Calculated properties

Zn2PBr, Se substituting for P in a sheet, 25% Se; DFT-PBEsol; thickness excluding van der Waals radii: 3.632 Å; doped-site bond distance d_avg, averaged over the 4 nearest neighbours: 2.456 Å; areal strain based on area per atom: 3.386 %
VOCl, Se substituting for Cl in a sheet, 25% Se; DFT-PBEsol; thickness excluding van der Waals radii: 5.255 Å; doped-site bond distance d_avg, averaged over the 2 nearest neighbours: 2.339 Å; areal strain based on area per atom: -2.192 %
CIY, point defect Y_{I} (q = 0) in a sheet, 24-atom cell; DFT-PBEsol; thickness excluding van der Waals radii: 7.418 Å; mean outward displacement of first-shell atoms from the defect site: 0.049 Å; maximum change in position of a host atom: 0.252 Å
Cl₆GaTi, point defect Cl_{Ga} (q = 0) in a sheet, 32-atom cell; DFT-PBE; thickness excluding van der Waals radii: 3.130 Å; mean outward displacement of first-shell atoms from the defect site: 0.441 Å; maximum change in position of a host atom: 0.555 Å
YInSSe2, Ca substituting for Y in a sheet, 14.3% Ca; DFT-PBEsol; thickness excluding van der Waals radii: 6.362 Å; doped-site bond distance d_avg, averaged over the 3 nearest neighbours: 2.663 Å; areal strain based on area per atom: -0.485 %
arsenic triselenide, point defect V_{Se} (q = 0) (site 2 of 3) in a sheet, 30-atom cell; DFT-PBE; thickness excluding van der Waals radii: 5.675 Å; mean outward displacement of first-shell atoms from the defect site: -0.010 Å; maximum change in position of a host atom: 0.121 Å
NbSe2, Bi substituting for Nb in a sheet, 25% Bi; DFT-PBE; thickness excluding van der Waals radii: 3.466 Å; doped-site bond distance d_avg, averaged over the 6 nearest neighbours: 2.873 Å; areal strain based on area per atom: 9.042 %
Al₂SeTe, point defect As_{Te} (site 3 of 3) in a sheet, 11.1% As; DFT-PBEsol; thickness excluding van der Waals radii: 5.286 Å; doped-site bond distance d_avg, averaged over the 3 nearest neighbours: 2.415 Å; areal strain based on area per atom: 0.078 %
Ge₄S₂SeTe, point defect Ge_{Se} (q = 0) in a sheet, 32-atom cell; DFT-PBEsol; thickness excluding van der Waals radii: 2.971 Å; mean outward displacement of first-shell atoms from the defect site: -0.121 Å; maximum change in position of a host atom: 0.216 Å
Te₄TiZr, point defect Nb_{Zr} in a sheet, 25% Nb; DFT-PBEsol; thickness excluding van der Waals radii: 3.656 Å; doped-site bond distance d_avg, averaged over the 6 nearest neighbours: 2.793 Å; areal strain based on area per atom: -2.300 %
GeSbTe₄Y, point defect Sb_{Y} (q = 0) in a sheet, 28-atom cell; rVV10; thickness excluding van der Waals radii: 11.62 Å; mean outward displacement of first-shell atoms from the defect site: 0.073 Å; maximum change in position of a host atom: 0.332 Å
Ge₂SSe₂Te, point defect Te_{S} (q = 0) in a sheet, 36-atom cell; DFT-PBE; thickness excluding van der Waals radii: 3.644 Å; mean outward displacement of first-shell atoms from the defect site: 0.111 Å; maximum change in position of a host atom: 0.138 Å
InSbSe₂Te, point defect Sn_{Sb} in a sheet, 14.3% Sn; DFT-PBEsol; thickness excluding van der Waals radii: 6.894 Å; doped-site bond distance d_avg, averaged over the 6 nearest neighbours: 2.948 Å; areal strain based on area per atom: -0.849 %
NbS₂Se₂Sn [P2/m], free-standing 2D crystal, 1 layer; PBE+D3(BJ); thickness excluding van der Waals radii: 3.230 Å; unit cell dimension a: 3.588 Å; length of lattice vector b: 6.513 Å
antimony trisulfide, point defect Cd_{Sb} (5-fold site) in a sheet, 12.5% Cd; DFT-PBE; thickness excluding van der Waals radii: 5.266 Å; doped-site bond distance d_avg, averaged over the 5 nearest neighbours: 2.697 Å; areal strain based on area per atom: -6.385 %
GST124, point defect V_{Te} (q = 0) (next to 3 Ge and 3 Sb) in a sheet, 28-atom cell; DFT (r2SCAN); thickness excluding van der Waals radii: 11.21 Å; mean outward displacement of first-shell atoms from the defect site: -0.085 Å; maximum change in position of a host atom: 0.468 Å
Ge₂SeTe [P2₁/m], free-standing 2D crystal, 2 layers; rev-vdW-DF2 (remark: doubtful: the cells may differ in a second way, such as a distortion that only some of them made, so their differences needn't come from the stated change); thickness excluding van der Waals radii: 20.50 Å; mean interlayer distance: 11.77 Å
GaInS₂, point defect V_{S} (q = 0) (next to 3 Ga) in a sheet, 36-atom cell; DFT-PBE; thickness excluding van der Waals radii: 5.165 Å; mean outward displacement of first-shell atoms from the defect site: -0.191 Å; maximum change in position of a host atom: 0.218 Å
AlHOS, free-standing 2D crystal; DFT-PBEsol; thickness excluding van der Waals radii: 6.009 Å; unit cell dimension a: 3.267 Å; length of lattice vector b: 3.598 Å; avg. NN distance (O): 1.850 Å; avg. NN distance (S): 1.367 Å
GeBi2Te4, neutral Te-on-Bi antisite in a sheet, 28-atom cell; DFT-PBE; thickness excluding van der Waals radii: 11.19 Å; mean outward displacement of first-shell atoms from the defect site: 0.110 Å; maximum change in position of a host atom: 0.294 Å
PTe₂TiZr, point defect V_{Te} (q = 0) (next to 3 Ti) in a sheet, 35-atom cell; DFT-PBEsol; thickness excluding van der Waals radii: 6.490 Å; mean outward displacement of first-shell atoms from the defect site: 0.178 Å; maximum change in position of a host atom: 0.193 Å
Sb4S3Te3, neutral Sb-on-S antisite (6-fold site) in a sheet, 20-atom cell; DFT-PBE; thickness excluding van der Waals radii: 7.606 Å; mean outward displacement of first-shell atoms from the defect site: 0.082 Å; maximum change in position of a host atom: 0.209 Å
HfTiS2Se2, Bi substituting for Hf in a sheet, 25% Bi; DFT-PBE; thickness excluding van der Waals radii: 3.155 Å; doped-site bond distance d_avg, averaged over the 6 nearest neighbours: 2.819 Å; areal strain based on area per atom: 2.290 %
MoReS₄, point defect Bi_{Re} in a sheet, under +1.6% of biaxial strain in its plane, 16.7% Bi; DFT-PBE; thickness excluding van der Waals radii: 3.272 Å; doped-site bond distance d_avg, averaged over the 6 nearest neighbours: 2.752 Å; areal strain based on area per atom: 0.000 %